r2SCAN+rVV10 run on W10O29 (P2/m) finished: site-resolved spin magnetic moment of W = 0.00 μ_B
PBE+U run on tungsten tetrachloride (WCl4) (C2/m) finished: site-resolved spin magnetic moment of W = 1.35 μ_B